Simulation summary

## BaSrTi2O6 (Cm), +2% biaxial strain in the (001) plane
PBEsol results
lowest optical phonon frequency at Γ (imaginary shown as negative): 86.79 cm⁻¹

## half-Heusler TiCoSb
rev-vdW-DF2 results
lowest optical phonon frequency at Γ (imaginary shown as negative): 229.9 cm⁻¹

## ordered Cd0.5Zn0.5Sb2 (F222, orthorhombic)
r2SCAN results
lowest optical phonon frequency at Γ (imaginary shown as negative): 36.32 cm⁻¹

## Li2GeO3 (Cmc21, orthorhombic), (010) in-plane biaxial strain of -0.5%
PET-OMat-S+D3(BJ) (machine-learned potential) results
lowest optical phonon frequency at Γ (imaginary shown as negative): 146.6 cm⁻¹

## GaAlO3 (R32, rhombohedral), 2.5 GPa
PET-OMAD-S (machine-learned potential) results
lowest optical phonon frequency at Γ (imaginary shown as negative): 192.5 cm⁻¹

## TaMnFe4 (P-6m2, hexagonal)
SevenNet-l3i5 (machine-learned potential) results
lowest optical phonon frequency at Γ (imaginary shown as negative): 54.99 cm⁻¹

## ordered InP0.25As0.75 (I-42m, tetragonal)
PET-OMAD-S (machine-learned potential) results
lowest optical phonon frequency at Γ (imaginary shown as negative): 52.73 cm⁻¹

## 3C-GaP, (001) plane strained biaxially by +2.4%, remaining dimensions unchanged
GFN1-xTB (tight binding) results
lowest optical phonon frequency at Γ (imaginary shown as negative): 274.5 cm⁻¹

## Ta2MnFe (P4/mmm, tetragonal)
PBE results
lowest optical phonon frequency at Γ (imaginary shown as negative): 97.99 cm⁻¹

## ordered Hf0.5Zr0.5 (P-6m2, hexagonal), (0001) in-plane biaxial strain of -1.5%
r2SCAN results
lowest optical phonon frequency at Γ (imaginary shown as negative): 90.09 cm⁻¹

## W4GaAlC2 (P-6m2, hexagonal)
MACE-MPA-0 (machine-learned potential) results
lowest optical phonon frequency at Γ (imaginary shown as negative): 53.51 cm⁻¹

## GaAl2P2As (Cm, monoclinic)
SevenNet-l3i5 (machine-learned potential) results
lowest optical phonon frequency at Γ (imaginary shown as negative): 72.14 cm⁻¹

## Sn6O (P-31m, trigonal)
GFN1-xTB (tight binding) results
lowest optical phonon frequency at Γ (imaginary shown as negative): -79.46 cm⁻¹

## WTe2, isolated sheet
rSCAN results
lowest optical phonon frequency at Γ (imaginary shown as negative): 122.3 cm⁻¹

## Ti3InN4 (Pm-3m, cubic)
PET-OMAD-S (machine-learned potential) results
lowest optical phonon frequency at Γ (imaginary shown as negative): 154.8 cm⁻¹

## Li2TaSbO6 (R-3, rhombohedral)
PBEsol results
lowest optical phonon frequency at Γ (imaginary shown as negative): -64.60 cm⁻¹

## Ca3CSe (Pm-3m, cubic)
rSCAN results
lowest optical phonon frequency at Γ (imaginary shown as negative): -49.17 cm⁻¹

## Fe3IrPt3Ni5 (Pmmm, orthorhombic)
MACE-MPA-0 (machine-learned potential) results
lowest optical phonon frequency at Γ (imaginary shown as negative): 86.34 cm⁻¹

## ordered HgSe0.8Te0.2 (I-4m2, tetragonal)
PBEsol results
lowest optical phonon frequency at Γ (imaginary shown as negative): 15.26 cm⁻¹

## InF3 (Pm-3m, cubic)
CHGNet 0.3.0+D3(BJ) (machine-learned potential) results
lowest optical phonon frequency at Γ (imaginary shown as negative): 22.19 cm⁻¹

## L1₀-ordered AuAg, ε_[100] = +3%, uniaxial
PBE results
lowest optical phonon frequency at Γ (imaginary shown as negative): 94.61 cm⁻¹

## ordered Si0.5Ge0.5 (R-3m, rhombohedral), (0001) in-plane biaxial strain of -0.5%
GFN1-xTB (tight binding) results
lowest optical phonon frequency at Γ (imaginary shown as negative): 64.38 cm⁻¹

## LuPtIn2 (P4/mmm, tetragonal)
PET-OMat-S (machine-learned potential) results
lowest optical phonon frequency at Γ (imaginary shown as negative): 39.41 cm⁻¹

## RuWO5 (Pmma, orthorhombic)
PET-OMat-S (machine-learned potential) results
lowest optical phonon frequency at Γ (imaginary shown as negative): 89.80 cm⁻¹

## ZrS2, isolated sheet
r2SCAN results
lowest optical phonon frequency at Γ (imaginary shown as negative): 157.0 cm⁻¹

## ordered ZnSe0.5Te0.5 (R3m, rhombohedral)
Stillinger-Weber (force field) results
lowest optical phonon frequency at Γ (imaginary shown as negative): 76.20 cm⁻¹

## RbInZr2O6 (I-42m, tetragonal), 2 GPa
revPBE results
lowest optical phonon frequency at Γ (imaginary shown as negative): -139.4 cm⁻¹

## BiAl3O6 (R3)
SevenNet-0 (machine-learned potential) results
lowest optical phonon frequency at Γ (imaginary shown as negative): 118.1 cm⁻¹

## SbSeBr (Pnma, orthorhombic), lattice parameters set to SbSBr values
PBE+D3(BJ) results
lowest optical phonon frequency at Γ (imaginary shown as negative): 30.24 cm⁻¹

## RbLaS2 (R-3m, rhombohedral), (10-10) in-plane biaxial strain of +2.4%
r2SCAN results
lowest optical phonon frequency at Γ (imaginary shown as negative): 60.67 cm⁻¹
relative permittivity εr (electronic contribution, averaged over directions): 4.237
n_avg (long-wavelength limit, mean over directions): 2.058

## TiSi (Cmmm, orthorhombic), ε_[001] = +1%, uniaxial
PBE results
lowest optical phonon frequency at Γ (imaginary shown as negative): 122.5 cm⁻¹

## Ag3Cu2NiIn2 (Amm2, orthorhombic)
PET-OMat-S (machine-learned potential) results
lowest optical phonon frequency at Γ (imaginary shown as negative): 51.70 cm⁻¹